Calculated properties

[r2SCAN] AlGa2Mn3 (Cmmm): ρ = 6.52 g/cm³, signed distance to the hull of all other phases (positive above) = -1 meV atom⁻¹, E_coh per atom = 3.43 eV per atom, D(EF) = 0.34 per eV per atom
[r2SCAN] PdCaGe2 (Cmcm): ρ = 6.00 g/cm³, signed distance to the hull of all other phases (positive above) = 33 meV atom⁻¹, E_coh per atom = 4.13 eV per atom, D(EF) = 0.35 per eV per atom
[r2SCAN] Sc3Mg13 (Amm2): ρ = 2.06 g/cm³, signed distance to the hull of all other phases (positive above) = 10 meV atom⁻¹, E_coh per atom = 2.16 eV per atom, D(EF) = 0.68 per eV per atom
[r2SCAN] Ba4OF6 (P4_2/nmc): ρ = 4.76 g/cm³, signed distance to the hull of all other phases (positive above) = 25 meV atom⁻¹, E_coh per atom = 5.38 eV per atom